Computed values

Within PBEsol ΔSCF on r2SCAN+rVV10 geometries, a C atom (in CHO2; bonded to H and 2 O) of reacted HCOOH (split into CHO2 (on Hf) and H (on O)) on amorphous HfO2 with 6.7 OH per nm² (coverage 0.84 per nm²) (remark: not checked against measurements; one small patch, and a learned potential made the glass; other products may be lower; less sure, as electrons probably drifted into a level that the hole pulls down) is found to have a C 1s core-level shift relative to C bonded to H and 2 O in gas-phase HCOOH of -2.85 eV.
A C atom (bonded to 3 H and C; 3.1 Å above the adsorbate-free surface's top heavy atom) of intact adsorbed Ru(EtCp)2 on clean α-Al2O3(0001) surface (coverage 0.73 × 10¹⁴ cm⁻²) was studied in r2SCAN ΔSCF on r2SCAN+rVV10 geometries (remark: not checked against measurements), where its core-level C 1s binding-energy shift (relative to C bonded to 3 H and C in gaseous Ru(EtCp)2) equals 0.00 eV, its initial-state part of the C 1s shift (relative to C bonded to 3 H and C in gaseous Ru(EtCp)2) equals 0.84 eV and its final-state (screening) part of the C 1s shift (relative to C bonded to 3 H and C in gaseous Ru(EtCp)2) equals -0.84 eV.
A C atom (in C4H10AlO; bonded to 3 H and Al) of reacted AlMe2(OiPr) (split into C4H10AlO (on Al and Ru) and CH3 (on Ru)) on bare (110) face of RuAl (coverage 1.00 × 10¹⁴ cm⁻²) was studied in PBEsol ΔSCF on r2SCAN+rVV10 geometries (remark: not checked against measurements; other products may be lower; the hole is probably overscreened in this small cell), where its C 1s XPS chemical shift from C bound to 3 H and one Al in gas-phase (CH3)2AlOCH(CH3)2, with the work function of the surface before adsorption added equals -1.22 eV.
A C atom (in C2H2F3O2; bonded to 3 F and C) of reacted CF3COOH (turned into C2H2F3O2 (with H from the slab, on Ru)) on Ru(0001) surface with a monolayer of hydrogen adsorbed at fcc hollow sites (coverage 0.99 × 10¹⁴ cm⁻²) was studied in RPBE ΔSCF on r2SCAN+rVV10 geometries (remark: not checked against measurements; other products may be lower), where its chemical shift of the carbon 1s binding energy relative to C with 3 F and one C as neighbours in CF3COOH vapour after adding the work function of the surface without adsorbate equals -2.15 eV.
A C atom (bonded to 1 F at 1.42 Å and 3 Si at 1.85 to 1.89 Å; bonded to the added F; 0.8 Å into the 4H-SiC from the interface) at a C dangling bond (backed by three Si) with added F (charge 0; 0.2 Å into the 4H-SiC from the interface) in a stack of SiO2 on (11-20)-oriented SiC (4H polytype) was studied in HSE06 ΔSCF (remark: atoms' shifts narrowly missed their lab check; one small model of the interface), where its C 1s core-level shift (CLS) referenced to the same atom in the defect-free cell equals 1.85 eV.
Within r2SCAN ΔSCF on r2SCAN+rVV10 geometries, a C atom (in CH3; bonded to 3 H, and to Si of the surface) of reacted AlMe2Cl (split into CH3AlClF (with F from the slab, on F) and CH3 (on Si)) on Si(100)-(2×1), with one F on each dimer atom (coverage 0.85 per nm²) (remark: not checked against measurements; other products may be lower) is found to have a C 1s core-level shift with respect to C bound to 3 H and Al in gaseous dimethylaluminum chloride of 0.05 eV, an initial-state part of the C 1s shift (relative to C bonded to 3 H and Al in gaseous AlMe2Cl) of 1.94 eV and a final-state (screening) part of the C 1s shift (relative to C bonded to 3 H and Al in gaseous AlMe2Cl) of -1.89 eV.
Within r2SCAN ΔSCF on r2SCAN+rVV10 geometries, a C atom (bonded to H, O and 2 C) of intact adsorbed AlMe2(OiPr) on bare amorphous InGaZnO4 (coverage 0.86 per nm²) (remark: not checked against measurements; one small patch, and a learned potential made the glass) is found to have a C 1s binding energy shift relative to C bonded to H, O and 2 C in gas-phase AlMe2(OiPr) of 0.14 eV, an initial-state part of the C 1s shift (relative to C bonded to H, O and 2 C in gaseous AlMe2(OiPr)) of 1.23 eV and a final-state (screening) part of the C 1s shift (relative to C bonded to H, O and 2 C in gaseous AlMe2(OiPr)) of -1.09 eV.
Within r2SCAN ΔSCF on r2SCAN+rVV10 geometries, a C atom (bonded to 3 H and O; one of 4 alike) of intact adsorbed Hf(OMe)4 on dried a-SiO2 slab with a free OH coverage of 1.4 nm⁻² and strained Si exposed at the surface (coverage 0.69 × 10¹⁴ cm⁻²) (remark: not checked against measurements; one small patch, and a learned potential made the glass; the surface is metastable, as it has a lower form; at best metastable, as a reacted form is lower) is found to have a C 1s binding energy shift relative to C bonded to 3 H and O in gas-phase Hf(OMe)4 of 0.80 eV, an initial-state part of the C 1s shift (relative to C bonded to 3 H and O in gaseous Hf(OMe)4) of 1.38 eV and a final-state (screening) part of the C 1s shift (relative to C bonded to 3 H and O in gaseous Hf(OMe)4) of -0.58 eV.
A C atom (bonded to F and 2 C, and to Rh of the surface; one of 2 alike) of intact adsorbed hexafluorobutadiene on clean Rh(111) (coverage 1.01 × 10¹⁴ cm⁻²) was studied in r2SCAN ΔSCF on r2SCAN+rVV10 geometries (remark: not checked against measurements), where its core-level C 1s binding-energy shift (relative to C bonded to 2 C and F in gaseous C4F6, after adding the adsorbate-free surface's work function) equals -3.75 eV, its initial-state part of the C 1s shift (relative to C bonded to 2 C and F in gaseous C4F6, after adding the adsorbate-free surface's work function) equals -0.26 eV and its final-state (screening) part of the C 1s shift (relative to C bonded to 2 C and F in gaseous C4F6, after adding the adsorbate-free surface's work function) equals -3.49 eV.
A C atom (bonded to 3 H and C) of intact adsorbed (1,3-cyclohexadiene)(methylcyclopentadienyl)iridium on p(2×2)-O/Ir(111) (0.25 ML, fcc hollow) (coverage 0.98 × 10¹⁴ cm⁻²) was studied in r2SCAN ΔSCF on r2SCAN+rVV10 geometries (remark: not checked against measurements; the hole is probably overscreened in this small cell), where its core-level C 1s binding-energy shift (relative to C bonded to 3 H and C in gaseous Ir(MeCp)(chd), after adding the adsorbate-free surface's work function) equals 1.14 eV and its final-state (screening) part of the C 1s shift (relative to C bonded to 3 H and C in gaseous Ir(MeCp)(chd), after adding the adsorbate-free surface's work function) equals -0.95 eV.
Within r2SCAN ΔSCF on r2SCAN+rVV10 geometries, a C atom (in C4H10AlO; bonded to H, O and 2 C) of reacted AlMe2(OiPr) (split into C4H10AlO (on Co and Si) and CH3 (on Si)) on bare CoSi2(111) slab whose topmost trilayer is Si–Co–Si (coverage 0.91 × 10¹⁴ cm⁻²) (remark: not checked against measurements; other products may be lower) is found to have a core-level C 1s binding-energy shift (relative to C bonded to H, O and 2 C in gaseous AlMe2(OiPr), after adding the adsorbate-free surface's work function) of -0.15 eV, an initial-state part of the C 1s shift (relative to C bonded to H, O and 2 C in gaseous AlMe2(OiPr), after adding the adsorbate-free surface's work function) of 1.96 eV and a final-state (screening) part of the C 1s shift (relative to C bonded to H, O and 2 C in gaseous AlMe2(OiPr), after adding the adsorbate-free surface's work function) of -2.11 eV.
Within HSE06 ΔSCF on r2SCAN+rVV10 geometries, a C atom (in C2H4O; bonded to 3 H and C) of reacted MeCHO (turned into C2H6NO (with NH2 from the slab, on Si)) on amorphous Si2N2O with 1.7 NH2, 3.4 OH and 3.4 NH per nm² (coverage 0.85 × 10¹⁴ cm⁻²) (remark: not checked against measurements; one small patch, and a learned potential made the glass; the surface is metastable, as it has a lower form; other products may be lower) is found to have a core-level C 1s binding-energy shift (relative to C bonded to 3 H and C in gaseous MeCHO) of -1.34 eV.